decomposition of surface-bound BHOC(CH₃)(CHC(CH₃)(O)) to adsorbed acetylacetonate and adsorbed BH on iridium (100) (acac: acetylacetonate) was studied in RPBE//rev-vdW-DF2, where its intrinsic activation energy of the surface step, from the adsorbed reactant equals 0.64 eV.